Computed values

Within DFT (PBEsol), tetragonal WSeO₆ (P4mm) (in the WMoO₆ lattice) is found to have a mean distance from the Se site to its 5 nearest neighbours of 1.814 Å.